* rutile-type TiO₂ with 1 substitutional In on the Ti sublattice and 1 interstitial H per 16-formula-unit cell, lowest arrangement found, stress-free, space group P1, the ideal rutile cell's axes a ≤ b, single domain at 0 K and fixed strain: PBEsol (remark: the same calculation in r2SCAN+rVV10 missed its lab check; the rutile cell can't hold a distortion that may lower it; the cell is polar, so this may be a frozen ferroelectric's response; undoped rutile TiO2 comes out much too soft) mean static permittivity 240, static permittivity along a 156, static permittivity along b 195, static permittivity along c 368
* perovskite (BaTiO₃)_8 containing 2 Ba-site Bi and 2 Ti-site Sc, one quasi-random cell, stress-free, space group Cm, pseudocubic axes a ≤ b ≤ c, single domain at 0 K and fixed strain: r²SCAN+rVV10 with PBEsol's Born charges and ε∞ (remark: this method missed its lab check; the cell is polar, so this may be a frozen ferroelectric's response) mean static permittivity 54.1, static permittivity along a 71.5, static permittivity along b 71.5, static permittivity along c 19.1
* polar o-Hf₀.₅Zr₀.₅O₂ co-doped with cation-site Al (6.25%) and anion-site F (3.12%), stress-free, one quasi-random Hf15Zr15Al2O62F2 cell: HSE06 mean static permittivity (at fixed strain) 22.8, static permittivity along the long axis a (at fixed strain) 18.9, static permittivity along b (at fixed strain) 24.5, static permittivity along the polar axis c (at fixed strain) 25.1
* Ga,Sc-codoped t-Hf₀.₅Zr₀.₅O₂ (P42/nmc) with 3.12% Ga and 3.12% Sc on the cation sublattice and 1.56% of O sites vacant for charge compensation, stress-free, one quasi-random Hf15Zr15GaScO63 cell: r2SCAN (remark: the same calculation in r2SCAN+rVV10 missed its lab check; the tetragonal cell is distorted, and is tetragonal only on average) mean static permittivity (at fixed strain) 45.9, lowest principal static permittivity (at fixed strain) 19.5, middle principal static permittivity (at fixed strain) 43.3, highest principal static permittivity (at fixed strain) 74.7
* rock-salt (B1) MgO in which 4 Mg are replaced by Al and 2 Mg are removed, per 16 formula units, lowest arrangement found, stress-free, space group C2/m, pseudocubic axes a ≤ b ≤ c, single domain at 0 K and fixed strain: LDA (remark: the same calculation in r2SCAN+rVV10 missed its lab check; r2SCAN+rVV10 misses the rise in permittivity seen in real (Be,Mg)O films) mean static permittivity 13.9, static permittivity along a 22.2, static permittivity along b 9.45, static permittivity along c 9.90
* La+V co-substituted HfO₂ with the tetragonal P42/nmc structure (cation-site fractions: 3.12% La, 3.12% V), stress-free, one quasi-random Hf30LaVO64 cell: r2SCAN (remark: the same calculation in r2SCAN+rVV10 missed its lab check; the tetragonal cell is distorted, and is tetragonal only on average; linear only in small fields) mean static permittivity (at fixed strain) 34.2, lowest principal static permittivity (at fixed strain) 19.3, middle principal static permittivity (at fixed strain) 36.2, highest principal static permittivity (at fixed strain) 47.2
* La,Y-codoped t-Hf₀.₅Zr₀.₅O₂ (P42/nmc) with 6.25% La and 6.25% Y on the cation sublattice and 3.12% of O sites vacant for charge compensation, stress-free, one quasi-random Hf14Zr14La2Y2O62 cell: LDA (remark: the same calculation in r2SCAN+rVV10 missed its lab check) mean static permittivity (at fixed strain) 34.2, lowest principal static permittivity (at fixed strain) 26.5, middle principal static permittivity (at fixed strain) 35.9, highest principal static permittivity (at fixed strain) 40.3
* Al+V co-substituted ZrO₂ with the tetragonal P42/nmc structure (cation-site fractions: 3.12% Al, 3.12% V), stress-free, one quasi-random Zr30AlVO64 cell: r²SCAN+rVV10 (remark: this method missed its lab check) mean static permittivity (at fixed strain) 44.2, lowest principal static permittivity (at fixed strain) 19.7, middle principal static permittivity (at fixed strain) 55.1, highest principal static permittivity (at fixed strain) 57.7